First-principles data

tetragonal Mn<sub>2</sub>Rh<sub>2</sub>CoIrSi<sub>2</sub> in P-4m2 / r2SCAN+rVV10 (remark: doubtful: it includes the strain energy of another functional's geometry) / energy of mixing from MnRhCoSi and MnRhIrSi in the F-43m structure: -2.067 meV/atom